First-principles data

Hf₂NiSi₂ in #12 (under biaxial strain of -2.4% in the (001) plane) was studied in HSE, where its calculated bandgap energy equals 0.00 eV.
Pt₃AgCu₄In₄ in #156 was studied in AM05, where its DOS near EF (about ±0.4 eV) equals 0.319 states/eV per atom.
Within PET-OMat-S (machine-learned potential), NbAu4 in I4/m is found to have a G_VRH of 32.13 GPa, a VRH-averaged elastic modulus E of 89.90 GPa, a single-crystal elastic constant C11 of 176.0 GPa, a single-crystal elastic constant C12 of 128.3 GPa, a single-crystal elastic constant C13 of 137.5 GPa and a single-crystal elastic constant C33 of 174.8 GPa.
Within HSE, In₂B₃N₅ in #119 (at 2 GPa) is found to have a me* of 0.31 m_e.
Within rVV10, Sr3In2O4Te2 in R-3m (at 3 GPa) is found to have a dilatation ΔV/V of -5.242 %.
Within r²SCAN, VNi2Ga in P21/m is found to have a DOS near EF (about ±0.2 eV) of 0.696 states/eV per atom.
CeYNi₂Bi₂ in #115 was studied in PET-OMat-S (machine-learned potential), where its formation energy from the elements equals -0.63 eV/atom.
Au₃Ag in #25 was studied in WC, where its formation energy from the elements equals -0.03 eV/atom.
Within PET-OMat-S (machine-learned potential), Cd₂Hg₂Se₃Te in #160 is found to have a formation energy from the elements of -0.39 eV/atom.
Within r²SCAN, BaCa₂CdSi₂O₈ in #164 (constrained to the BaCa₂MgSi₂O₈ lattice) (remark: doubtful) is found to have a mh* (harmonic average over directions) of 1.829 m_e.
Within DFT-LDA, CuCd₂GaS₄ in #31 is found to have a me* of 0.11 m_e.
TiTaMoIr in #216 was studied in HSE, where its bulk modulus equals 260 GPa.
TaAl in #221 was studied in optB88-vdW (remark: doubtful), where its mean magnitude of the group velocity on the Fermi surface equals 4.592 10⁵ m/s.
MnP-type NiSi in #62 (strained +5.4% in shear between [001] and [100]) was studied in r²SCAN, where its DOS near EF (about ±0.2 eV) equals 0.263 states/eV per atom, its strain energy equals 15.85 meV/atom and its tangential stress equals 7.823 GPa.
LaAu₃Al₂ in #191 was studied in MS-PBEl, where its atomic volume equals 19.8 Å³ per atom.
Within HSE, BaSrLi₂Sb₂ in #164 is found to have a calculated bandgap energy of 1.22 eV.
Within r2SCAN+D3(BJ), C₉H₅N in #2 (at 1.5 GPa) (remark: without LO-TO splitting) is found to have a highest-frequency Γ mode without LO–TO splitting of 3226 1/cm.
Ca₄Ir₄Si₃Ge in #146 was studied in DFT-LDA, where its formation energy from the elements equals -0.68 eV/atom.
CuInSn in #129 was studied in DFT-LDA (remark: doubtful: it includes the strain energy of another functional's geometry), where its energy difference ΔE with respect to the P42/mmc ordered configuration equals 5.295 meV/atom.
W₄SiC in #124 was studied in GGA-PBEsol, where its formation energy from the elements equals 0.07 eV/atom.
Within vdW-DF-cx, PSF3 in Pmn21 (at 4 GPa) is found to have a calculated bandgap energy of 4.86 eV.
Within LAK, MoWSe₆ in #99 (remark: doubtful) is found to have a DOS near EF (about ±0.2 eV) of 0.275 states/eV per atom.
FeCo2PtN in P4/mmm (at 12 GPa) was studied in DFT-LDA, where its net magnetization equals 1.10 μ_B/atom.
Cs2NaLi2Br5 in P1 (Cm order) was studied in GGA-PBEsol, where its atomic volume equals 32.6 Å³ per atom.